reaction of adsorbed Ta(NH2)F3 with adsorbed H to form adsorbed Ta(NH2)F2 and HF on the N-terminated (10-11) surface of ε-TaN / rev-vdW-DF2 (remark: freeing the products takes more than this barrier; a reactant or product has no intact minimum) / Ta-F separation at the saddle point for the dissociating bond 3.21 angstrom / F–H distance in the transition state, forming bond 0.99 angstrom / transition-state imaginary-mode wavenumber with immobile slab atoms, sign dropped 38 cm^-1 / net Bader charge of the adsorbate at the transition state -0.31 e / change in forward activation energy on including zero-point energy 0.03 eV
TaF5* + SiH3* → TaF4* + SiH3F* step on the (10-12) surface of TaSi2 with Si termination / rev-vdW-DF2 (remark: the saddle is only one stage's, and another may be higher; DFT didn't follow the whole path) / Ta-F separation at the saddle point for the dissociating bond 3.36 angstrom / F–Si distance in the transition state, forming bond 1.63 angstrom / transition-state imaginary-mode wavenumber with immobile slab atoms, sign dropped 45 cm^-1 / net Bader charge of the adsorbate at the transition state -0.67 e / change in forward activation energy on including zero-point energy 0.00 eV